Calculated properties

According to DFT (r2SCAN), Mo on Ga's site in zinc-blende GaP (F-43m) (charge +1, 2 unpaired electrons) has a distance from Mo to P (the 4 nearest P) of 2.37 Å and a stretching force constant between Mo and P (the 4 nearest P) of 9.5 eV/Å².